First-principles data

titanium disulphide(110) in #29, slab thickness = 12.7 Å / DFT (r2SCAN) / E_vac − E_VBM: 5.70 eV
Zn2Al3 in #2 / MACE-MPA-0 (machine-learned potential) (remark: doubtful) / cell volume per atom: 16.1 Å3/atom